Calculated properties

Crystal; Symmetry; Case; Functional; Remark; Result
bixbyite In2O3; Ia-3; W on In's site next to interstitial O; r2SCAN; -; (+3/+1) charge transition level above the VBM 0.28 eV
AlGaInSb₃; Imm2; O_Sb, site 2b at 0 0.5 0.59, in the growth that favours it most; r2SCAN+rVV10 with HSE06 band edges; further charges may be stable; "ΔEf(q = +1) with the Fermi energy at the VBM 2.94 eV; ΔEf(q = -1) with the Fermi energy at the VBM 3.09 eV; ΔEf(q = -2) with the Fermi energy at the VBM 4.28 eV; ΔEf(q = -3) with the Fermi energy at the VBM 5.60 eV"
ZnTiB₂O₆; P2₁/c; -; r2SCAN with HSE06 band edges; only lower bounds; "Fermi-level limit for hole doping measured upward from the top of the valence band 1.99 eV; EC − EF at the n-type dopability limit 0.05 eV"
GaGd₃O₆; Cmc2₁; V_O⁰, site 4a at 0 0.46 0.71, O-rich; r2SCAN; -; "unrelaxed defect formation energy 5.61 eV; ΔM_tot 0.0 μB"
theta-alumina; -; F_O–N_O complex; HSE06; -; "Eb for Fermi energy at the valence band edge (energy cost of separating the pair) -1.45 eV; Eb for Fermi energy at mid-gap (energy cost of separating the pair) 0.88 eV; Eb for Fermi energy at the conduction band edge (energy cost of separating the pair) 0.11 eV; Eb for neutral pair from neutral constituents (energy cost of separating the pair) 4.56 eV"
YTlTe₂(0001) slab; R-3m; half a layer of Tl termination above Te, from the bulk band edges; r2SCAN+rVV10; -; EA 2.59 eV
As₂S₃O₁₂(010) slab; P2₁/c; O (out of AsO₃) termination above SO (out of SO₄), O (out of SO₃), AsO₂ (out of AsO₃), half a layer of As₂O₂, O (out of AsO₃), SO, SO₂ (out of SO₃), 3 O (out of SO₄), SO₄, SO₃, SO, AsO₂ (out of AsO₃) and As₂O₂, from the bulk band edges; r2SCAN+rVV10; -; EA 3.44 eV
diamond cubic silicon; -; In_Si–Cᵢ complex; HSE06; -; "Eb for Fermi energy at the valence band edge (energy cost of separating the pair) 1.02 eV; Eb for Fermi energy at mid-gap (energy cost of separating the pair) 0.91 eV; Eb for Fermi energy at the conduction band edge (energy cost of separating the pair) 0.69 eV; Eb for neutral pair from neutral constituents (energy cost of separating the pair) 1.35 eV"
AgInTe2; I-42d; (001) surface, ending in half a plane of Te over AgIn; r2SCAN+rVV10; -; average surface stress (fxx + fyy)/2 (positive in tension) 0.5 N/m
Hf₀.₇₅Zr₀.₂₅O₂; Pbca; chemically disordered alloy; HSE06; -; "theoretical band gap with SOC 5.71 eV; theoretical smallest valence-to-conduction band separation at the same k-point 5.92 eV; theoretical band gap bowing parameter 0.55 eV"
HfSe3; Cmcm; (130) surface, ending in Se over Se (out of HfSe), Hf (out of HfSe), Se and Se; r2SCAN+rVV10; -; displacement of surface selenium atoms away from the middle of the slab -0.15 Å
Tc₂MnO₈; C2/m; -; r2SCAN+rVV10; -; "theoretical monolayer band gap 1.40 eV; theoretical smallest direct gap of the isolated layer 1.42 eV"
SnBa₂; Pnma; Hᵢ, in the growth that favours it most; r2SCAN with HSE06 band edges; further charges may be stable; "ΔEf(q = +1) with the Fermi energy at the VBM 0.70 eV; ΔEf(q = -1) with the Fermi energy at the VBM 0.78 eV"
rhombohedral lanthanum aluminate; R-3c; Si_Al; HSE06; -; magnetic moment (q = +1) 0 μB
CdS; P63mc; Li on Cd's site, site 2b at 1/3 2/3 0.25; r2SCAN+rVV10 with HSE06 band edges; further charges may be stable; "(+1/-1) charge transition level above the VBM 0.22 eV; (+1/-1) charge transition level below the CBM 1.96 eV"
Sn₃Zr₅P(0001) slab; P6₃/mcm; half a layer of Zr₂P termination above Zr₃Sn₃; r2SCAN; -; "displacement of surface zirconium atoms away from the middle of the slab -0.21 Å; displacement of surface phosphorus atoms away from the middle of the slab 0.08 Å"
rutile tin dioxide; -; gold diffusing interstitially, +3 charge state; HSE06; -; migration barrier along [0 0 1] 0.93 eV
K₂GeAs₂; Ibam; Kᵢ, in the growth that favours it most; r2SCAN+rVV10 with HSE06 band edges; -; "ΔEf(q = +1) with the Fermi energy at the VBM 0.26 eV; ΔEf(q = 0) with the Fermi energy at the VBM 1.67 eV"
sulvanite VCu₃S₄; -; Si_V; HSE06; -; "(0/-1) charge transition level above the VBM 0.49 eV; (0/-1) charge transition level below the CBM 1.55 eV"
WSc₆O₁₂; R-3; Mn_Sc; r2SCAN with HSE06 band edges; further charges may be stable; "(+2/+1) charge transition level above the VBM 0.69 eV; (+2/+1) charge transition level below the CBM 3.97 eV; (+1/0) charge transition level above the VBM 2.09 eV; (+1/0) charge transition level below the CBM 2.57 eV; (0/-1) charge transition level above the VBM 3.19 eV; (0/-1) charge transition level below the CBM 1.47 eV"
wurtzite gallium nitride; P6₃mc; Pdᵢ; HSE06; further charges may be stable; "(+3/+2) charge transition level above the VBM 0.25 eV; (+3/+2) charge transition level below the CBM 2.95 eV; (+2/+1) charge transition level above the VBM 0.77 eV; (+2/+1) charge transition level below the CBM 2.43 eV; (+1/0) charge transition level above the VBM 0.82 eV; (+1/0) charge transition level below the CBM 2.38 eV"
NiCoAsO6; P-31c; -; r2SCAN; -; magnetic moment per atom 0.44 Bohr magnetons per atom
NaP₁₅; P-1; V_P, site 2i at 0.11 0.91 0.35; r2SCAN+rVV10 with HSE06 band edges; further charges may be stable; "unpaired electron number in the q = +1 state 0.00; unpaired electron number in the q = 0 state 1; unpaired electron number in the q = -1 state 0.00"
CaZrGeO5; P-1; Nb on Zr's site, site 1a at 0 0 0; HSE06; -; "(+1/0) charge transition level above the VBM 3.89 eV; (+1/0) charge transition level below the CBM 1.78 eV; (-2/-3) charge transition level above the VBM 5.32 eV; (-2/-3) charge transition level below the CBM 0.34 eV"